{"formula": "a (110) superlattice of rock-salt MgO and ZnO", "case": "2 and 1 cation planes in turn, stress-free, space group Immm", "xc": "HSE06 on r2SCAN+rVV10 geometries", "remark": "not checked against measurements", "computed band gap [eV]": 4.83}
{"formula": "an α-In2Se3-type monolayer of AlGaTe3 (Te-Al-Te-Ga-Te from the bottom)", "case": "the polar form is the one with its fourfold metal below, in the reversed form with its fourfold metal above, on the polar form's lattice", "xc": "r2SCAN", "remark": "not checked against measurements; the polar form is unstable", "computed band gap [eV]": 0.98}
{"formula": "polar orthorhombic Hf₀.₅Zr₀.₅O₂ (space group 29) with cation-site Be at 3.12% and compensating O vacancies on 1.56% of the O sublattice", "case": "clamped to the polar phase's (001) plane at 0% biaxial strain, in its own lowest orientation, one quasi-random Zr16Hf15BeO63 cell", "xc": "PBEsol", "remark": "not checked against measurements", "computed band gap (counting any defect levels) [eV]": 3.84}
{"formula": "Fe-doped wurtzite AlN with Fe on 4.17% of cation sites", "case": "stress-free, one quasi-random Al46Fe2N48 cell", "xc": "HSE06 on r2SCAN+rVV10 geometries", "remark": "this method missed its lab check", "computed band gap (counting any defect levels) [eV]": 3.80}